* gallium aluminum antimonide (GaAlSb<sub>2</sub>) in Cm: DFT-r2SCAN (remark: doubtful: it includes the strain energy of another functional's geometry) formation energy 0.1 eV/atom
* indium aluminum nitride (InAlN<sub>2</sub>) in I-42d, (110) facet, 10.0 Å thick layer: HSE06@PBE electron affinity 4.1 eV
* Ga<sub>2</sub>AlAsSb<sub>2</sub> in Imm2, (010) facet, 8.6 Å thick layer: DFT-r2SCAN mean distance to the nearest neighbour 2.548 Å, distance between the film's outermost nuclei 6.998 Å, shortest distance between two atoms 2.430 Å
* lanthanum platinum silicide (LaPt<sub>2</sub>Si<sub>2</sub>) in Cmme, point defect Ga<sub>Si</sub> (5-fold site), 1-in-12 replacement: DFT-PBEsol lattice constant a 6.022 Å, lattice constant b 6.086 Å, lattice constant c 9.831 Å, mean distance from the doped site to its 5 nearest neighbours 2.573 Å, change in volume per atom 0.673 %